First-principles data

* Ga2Se2Te in I41md, -0.75% biaxial strain in the (001) plane: HSE06 (remark: doubtful) conduction-band effective mass 0.38 m0
* Pt2Cu3Ag2 in R3m: PET-OMAD-S (machine-learned potential) E_f -0.02 eV atom⁻¹
* Al8 As1 N2 P4 Sb1 in #42, +4.5% uniaxial strain along [001]: PBEsol mean atomic volume 18.7 Å³ per atom
* Pt7Al in Fm-3m, at 2 GPa: PBEsol mean atomic volume 14.7 Å³ per atom